Simulation summary

We ran r2SCAN on ErS (Fm-3m) (remark: metallic, and in good metals electrons carry most of the heat) and found that its B/G ratio is 2.17, its vl is 4.64 km/s, its shear-wave speed cs is 2.48 km/s, its Debye-averaged speed of sound is 2.77 km/s, its Debye temperature is 303 K and its minimum phonon thermal conductivity is 0.72 W m⁻¹ K⁻¹. When CrMo2Se2S4 (R3m) is calculated with r2SCAN+rVV10, the B/G ratio is 1.55, the vl is 4.26 km/s, the shear-wave speed cs is 2.51 km/s, the Debye-averaged speed of sound is 2.78 km/s, the Debye temperature is 312 K and the minimum phonon thermal conductivity is 0.73 W m⁻¹ K⁻¹. When La4C5Cl2 (No. 12) is calculated with r2SCAN (remark: metallic, and in good metals electrons carry most of the heat), the B/G ratio is 2.12, the vl is 4.29 km/s, the shear-wave speed cs is 2.31 km/s, the Debye-averaged speed of sound is 2.58 km/s, the Debye temperature is 279 K and the minimum phonon thermal conductivity is 0.66 W m⁻¹ K⁻¹. When Nb3Mn2Fe intermetallic (No. 123) is calculated with r2SCAN (remark: metallic, and in good metals electrons carry most of the heat), the B/G ratio is 2.48, the vl is 6.16 km/s, the shear-wave speed cs is 3.15 km/s, the Debye-averaged speed of sound is 3.53 km/s, the Debye temperature is 433 K and the minimum phonon thermal conductivity is 1.2 W m⁻¹ K⁻¹. When the praseodymium iridium boride PrIr4B4 (No. 86) is calculated with r2SCAN (remark: metallic, and in good metals electrons carry most of the heat), the B/G ratio is 2.75, the vl is 5.19 km/s, the shear-wave speed cs is 2.57 km/s, the Debye-averaged speed of sound is 2.89 km/s, the Debye temperature is 365 K and the minimum phonon thermal conductivity is 1.0 W m⁻¹ K⁻¹. We ran r2SCAN+rVV10 on La4AsPS2 (No. 10) (remark: metallic, and in good metals electrons carry most of the heat) and found that its B/G ratio is 1.74, its vl is 5.03 km/s, its shear-wave speed cs is 2.87 km/s, its Debye-averaged speed of sound is 3.19 km/s, its Debye temperature is 317 K and its minimum phonon thermal conductivity is 0.67 W m⁻¹ K⁻¹. We ran r2SCAN+U on AgV6O15 (Cm) (remark: metallic, and in good metals electrons carry most of the heat) and found that its B/G ratio is 2.10, its vl is 5.96 km/s, its shear-wave speed cs is 3.22 km/s, its Debye-averaged speed of sound is 3.59 km/s, its Debye temperature is 469 K and its minimum phonon thermal conductivity is 1.3 W m⁻¹ K⁻¹. When the calcium indium silicide Ca3In2Si4 (No. 12) is calculated with r2SCAN (remark: metallic, and in good metals electrons carry most of the heat), the B/G ratio is 2.01, the vl is 4.86 km/s, the shear-wave speed cs is 2.66 km/s, the Debye-averaged speed of sound is 2.96 km/s, the Debye temperature is 309 K and the minimum phonon thermal conductivity is 0.69 W m⁻¹ K⁻¹. We ran r2SCAN on the zirconium titanium niobium nitride Zr2TiNbN (No. 123) (remark: metallic, and in good metals electrons carry most of the heat) and found that its B/G ratio is 1.89, its vl is 6.49 km/s, its shear-wave speed cs is 3.61 km/s, its Debye-averaged speed of sound is 4.02 km/s, its Debye temperature is 467 K and its minimum phonon thermal conductivity is 1.2 W m⁻¹ K⁻¹. We ran r2SCAN on the strontium tin nitride Sr2SnN2 (No. 64) (remark: metallic, and in good metals electrons carry most of the heat) and found that its B/G ratio is 1.52, its vl is 4.80 km/s, its shear-wave speed cs is 2.84 km/s, its Debye-averaged speed of sound is 3.15 km/s, its Debye temperature is 345 K and its minimum phonon thermal conductivity is 0.79 W m⁻¹ K⁻¹. When BaSrLaWO6 (No. 2) is calculated with r2SCAN+U, the B/G ratio is 2.70, the vl is 5.30 km/s, the shear-wave speed cs is 2.64 km/s, the Debye-averaged speed of sound is 2.96 km/s, the Debye temperature is 353 K and the minimum phonon thermal conductivity is 0.94 W m⁻¹ K⁻¹. We ran r2SCAN+rVV10 on K5Te3 (I4/m) and found that its B/G ratio is 1.61, its vl is 3.19 km/s, its shear-wave speed cs is 1.86 km/s, its Debye-averaged speed of sound is 2.06 km/s, its Debye temperature is 184 K and its minimum phonon thermal conductivity is 0.35 W m⁻¹ K⁻¹. When Eu2OI2 (No. 72) is calculated with r2SCAN+rVV10, the B/G ratio is 2.60, the vl is 2.75 km/s, the shear-wave speed cs is 1.39 km/s, the Debye-averaged speed of sound is 1.56 km/s, the Debye temperature is 150 K and the minimum phonon thermal conductivity is 0.32 W m⁻¹ K⁻¹. When Ni3Al4 intermetallic (No. 230) is calculated with r2SCAN (remark: metallic, and in good metals electrons carry most of the heat), the B/G ratio is 1.53, the vl is 7.45 km/s, the shear-wave speed cs is 4.40 km/s, the Debye-averaged speed of sound is 4.88 km/s, the Debye temperature is 618 K and the minimum phonon thermal conductivity is 1.6 W m⁻¹ K⁻¹. We ran r2SCAN on Tl6TeO6 (No. 148) and found that its B/G ratio is 3.03, its vl is 2.24 km/s, its shear-wave speed cs is 1.07 km/s, its Debye-averaged speed of sound is 1.21 km/s, its Debye temperature is 134 K and its minimum phonon thermal conductivity is 0.34 W m⁻¹ K⁻¹. We ran r2SCAN on La2ScPt4Zn3 intermetallic (No. 115) (remark: metallic, and in good metals electrons carry most of the heat) and found that its B/G ratio is 4.08, its vl is 3.72 km/s, its shear-wave speed cs is 1.60 km/s, its Debye-averaged speed of sound is 1.81 km/s, its Debye temperature is 198 K and its minimum phonon thermal conductivity is 0.52 W m⁻¹ K⁻¹. We ran r2SCAN on Ca2Y2Pt3 intermetallic (No. 166) (remark: metallic, and in good metals electrons carry most of the heat) and found that its B/G ratio is 2.27, its vl is 3.67 km/s, its shear-wave speed cs is 1.93 km/s, its Debye-averaged speed of sound is 2.16 km/s, its Debye temperature is 224 K and its minimum phonon thermal conductivity is 0.51 W m⁻¹ K⁻¹. When the strontium iron fluoride Sr2FeF6 (No. 14) is calculated with r2SCAN+U, the B/G ratio is 2.07, the vl is 4.16 km/s, the shear-wave speed cs is 2.25 km/s, the Debye-averaged speed of sound is 2.51 km/s, the Debye temperature is 303 K and the minimum phonon thermal conductivity is 0.79 W m⁻¹ K⁻¹. When BaSrNi4Si2 (P-6m2) is calculated with r2SCAN (remark: metallic, and in good metals electrons carry most of the heat), the B/G ratio is 2.53, the vl is 4.76 km/s, the shear-wave speed cs is 2.42 km/s, the Debye-averaged speed of sound is 2.71 km/s, the Debye temperature is 303 K and the minimum phonon thermal conductivity is 0.75 W m⁻¹ K⁻¹. When Ba3Pt2Bi4 intermetallic (No. 12) is calculated with r2SCAN+rVV10 (remark: metallic, and in good metals electrons carry most of the heat), the B/G ratio is 2.47, the vl is 2.78 km/s, the shear-wave speed cs is 1.42 km/s, the Debye-averaged speed of sound is 1.59 km/s, the Debye temperature is 148 K and the minimum phonon thermal conductivity is 0.30 W m⁻¹ K⁻¹. When Zr6CoZn intermetallic (No. 139) is calculated with r2SCAN (remark: metallic, and in good metals electrons carry most of the heat), the B/G ratio is 2.32, the vl is 4.87 km/s, the shear-wave speed cs is 2.55 km/s, the Debye-averaged speed of sound is 2.85 km/s, the Debye temperature is 310 K and the minimum phonon thermal conductivity is 0.74 W m⁻¹ K⁻¹. We ran r2SCAN on ZrNbCAs (P-3m1) (remark: metallic, and in good metals electrons carry most of the heat) and found that its B/G ratio is 1.53, its vl is 7.00 km/s, its shear-wave speed cs is 4.14 km/s, its Debye-averaged speed of sound is 4.59 km/s, its Debye temperature is 550 K and its minimum phonon thermal conductivity is 1.4 W m⁻¹ K⁻¹. When the scandium vanadium molybdenum oxide Sc2VMoO6 (No. 146) is calculated with r2SCAN+U, the B/G ratio is 2.80, the vl is 7.81 km/s, the shear-wave speed cs is 3.84 km/s, the Debye-averaged speed of sound is 4.32 km/s, the Debye temperature is 571 K and the minimum phonon thermal conductivity is 1.7 W m⁻¹ K⁻¹. When the calcium magnesium antimonide CaMgSb (No. 139) is calculated with r2SCAN+rVV10 (remark: metallic, and in good metals electrons carry most of the heat), the B/G ratio is 1.42, the vl is 4.87 km/s, the shear-wave speed cs is 2.93 km/s, the Debye-averaged speed of sound is 3.24 km/s, the Debye temperature is 324 K and the minimum phonon thermal conductivity is 0.67 W m⁻¹ K⁻¹.